At the DFT-r2SCAN level, Hf2In4Ga (space group P4/mbm) shows a lattice parameter along the a axis of 10.11 Å and a lattice parameter c of 3.041 Å.

At the DFT-PBEsol level, Ba2Mg2Ga (space group C2/c) (remark: doubtful: it relaxed to a cell whose proportions differ from the given one's by over 8%) shows an electronic DOS in a window of about ±0.4 eV centered on the Fermi energy of 0.714 states/eV per atom.

According to DFT (LDA), BaNi2Si (space group Pmmn) has an electronic DOS in a window of about ±0.2 eV centered on the Fermi energy of 0.491 states/eV per atom.

According to DFT-PBEsol, the (10-11) surface plane of Sr4S3 (space group R-3m) (3.6 Å thick) has a work function Φ of 2.6 eV.

According to N12-SX, the (1 0 0) surface plane of Cs2MgCl4 (space group I4/mmm) (10.1 Å thick) has a VBM depth below vacuum of 6.4 eV.

According to r2SCAN+D3(BJ), NbVO5 (space group P21/m) has a formation energy per atom of -2.6 eV per atom.

According to HISS, a W-on-Ta substitution (15-fold site) in Ta7Ir6 (space group R-3m) (1 out of 28) has an electronic DOS in a window of about ±0.4 eV centered on the Fermi energy of 0.599 states/eV per atom.

At the DFT-r2SCAN level, Ca2Ir2GaGe (space group P4mm) shows a lattice parameter along the a axis of 4.245 Å, a lattice parameter c of 6.870 Å, a density of 8.140 g/cm^3, a mean nearest-neighbour distance of 2.683 Å and an average distance from Ge to its 4 nearest neighbors of 2.494 Å.

At the HISS level, a (001) thin film of PbF3 (film thickness ~9 Å) shows a theoretical smallest direct gap of 4.612 eV.

At the DFT-PBEsol level, MoGeO2 (space group R-3m) shows a C13 of 46.28 GPa, a C33 of 408.9 GPa, a C44 of 48.21 GPa, a Poisson's ratio (Voigt–Reuss–Hill average) of 0.279, a polycrystalline longitudinal sound velocity of 6.155 km/s and a transverse acoustic velocity vT in polycrystalline form of 3.410 km/s.

According to r2SCAN+D3(BJ), Cu2IrBr6 (space group R-3) has a volume of 24 Å3/atom.

At the SOGGA11 level, a neutral Ti-on-Cu antisite in TiRhPdCu (space group Pmmm) (32-atom cell, from the pure elements) (remark: doubtful: it includes the strain energy of another functional's geometry) shows a formation energy of 0.4 eV.

According to DFT-HSE06, an Au-on-Zn substitution in ZnHgSSe (space group Cm) (-3% biaxial strain in the (10-10) plane (indexed on the ordered cell), 25% Au doping) has a theoretical largest energy gap near the Fermi level of 0.474 eV and a theoretical energy gap between occupied and unoccupied states of 0.000 eV.

According to DFT-HSE06, the (0 1 0) surface plane of V3Mo (space group Immm) (12.8 Å thick) has a theoretical electronic band gap of 0.0 eV.

According to rVV10, neutral Se on the Te site (site 1 of 4) in Mo4SSe3Te4 (space group P1) (24-atom host supercell, chemical potentials taken from the elemental phases) (remark: doubtful: it relaxed to a cell whose proportions differ from the given one's by over 8%) has a formation energy of -0.6 eV.

At the DFT-r2SCAN level, a Fe-on-Ti substitution in Ti3Sn (space group Pm-3m) (1 out of 24) shows a substitutional energy of -0.1 eV.